First-principles data

Fe on Ga's site next to Sc on Ga's site in wurtzite GaN in P63mc (charge 0, spin 5/2, about C1 symmetry, nucleus: Ga with 4 N at 1.94 to 1.95 Å, 3.21 Å from the atom with the most spin) was studied in DD-PBE0 on HSE06 geometries (remark: the sign means little, as η is near 1), where its quadrupole coupling eQVzz/h of ⁶⁹Ga equals -1.88 MHz.